DFT results

H₃PO₄-mediated Si–N bond breaking with H₃O⁺ participation in the Si(NH₂)F₂-NHSiH₃ cluster model of SiN_x in aqueous media, 3 further explicit waters, etchant at 1 mol/L, its parts already together, associative path; ωB97M-V/C-PCM//B3LYP-D4 (remark: this method missed its lab check); Gibbs free energy change from the separated reactants to the fourth intermediate (an adduct) at 25 °C: -66.2 kJ mol⁻¹; Gibbs free energy at 25 °C of the fifth transition structure (breaking Si–N bond) referenced to the infinitely separated reactants: -16.2 kJ mol⁻¹; G_rel of the product complex (25 °C, reference: infinitely separated reactants): -90.0 kJ mol⁻¹